When ZnGa2STe2Se (P1) (+1.6% biaxial strain in the (100) plane) is calculated with r²SCAN, the lowest q = 0 optical phonon frequency ν$_{opt}$ (minus sign if imaginary) is 66.98 1/cm, the relative permittivity ε$_{r}$ (electronic contribution, averaged over directions) is 7.533 and the zero-frequency electronic refractive index (directional average) is 2.745.